DFT results

Formula & System & Functional & Remark & C_Q(¹⁷O) [MHz] \\
\hline
InGaZnO$_{4}$ in a low-density amorphous state at 4.75 g/cm³ & O atom (bonded to 1 In, 1 Ga and 2 Zn at 1.89 to 2.29 Å), defect-free, quenched sample 7 & HSE06 on r2SCAN geometries & such values missed their lab check; a learned potential made the glass; the sign means little, as η is near 1 & 1.77 \\